DFT results

At the PBE0-D3(BJ) on r2SCAN+rVV10 geometries level, one Cl2 molecule in low-k organosilicate glass (SiCOH) with a 2:3 CH3:Si ratio (Si27C18O45H54 supercell) (at the bottleneck of one simulation cell, centered 1.74 Å from the nearest atom of the unperturbed glass, shortest guest–host contact Cl···H 2.47 Å) (remark: not checked against measurements; the glass is a bond-switching model; for the intact gas, which may also react with the glass; what the saddle joins is unconfirmed; a lower path may be missing; the top is approximate, as no saddle converged) shows an activation energy of permeability (peak of the lowest-barrier path across the glass, gas-phase reference) of 0.38 eV and an activation energy for diffusion, from the most stable site to the top of the easiest path through the glass of 0.79 eV.